Calculated properties

Li2RhO3 (C2/m), neutral O vacancy by r2SCAN → change in net magnetic moment per vacancy 0.00 Bohr magnetons
half-Heusler LuPtSb (F-43m) by r2SCAN+rVV10 → modulus of elasticity in shear 58 GPa, E-modulus 150 GPa